Calculated properties

[HSE06 hybrid DFT] V_Si near the interface of Si0.5Ge0.5 grown pseudomorphically on Si(001), 2.0 Å into Si from interface 1, 4-fold Si-coordinated site (remark: one site in one model): shortest distance between Si atoms on opposite sides of the vacancy, charge state +2 = 3.76 Å